Calculated properties

Compound	Symmetry	Functional	Maximum ρλ over the transport axes [×10⁻¹⁶ Ω m²]
NiPdGe2	P2_1/m, #11	DFT-r2SCAN	16.7